Simulation summary

| Crystal | Case | Method | Remark | Initial-state average ICOHP of the back bonds to N left unbroken, for surface Al that gains 1 added F neighbors [eV] | ⟨ICOHP⟩ of intact Al–N backbonds, after modification, surface Al with 1 added F [eV] |
|---|---|---|---|---|---|
| AlN(10-10), with one OH on each top Al and one H on each top N, after replacing 4.3 OH per nm² by F | 0.93 nm² cell | r2SCAN+rVV10 | from a provisional projection; the starting surface has a lower form | -5.43 | -5.47 |